| Crystal | Case | Functional | Length of the new Cu-Si bond in the product [Å] |
|---|---|---|---|
| H-passivated Si(100)-(2×1), each dimer atom bonded to one H | reaction Si-H* + Cu(hfac)2 → Si-Cu(hfac)* + Hhfac (ligand exchange on a hydrogen-ended surface), periodic surface cell, 1.18 nm² | r2SCAN+rVV10 | 2.20 |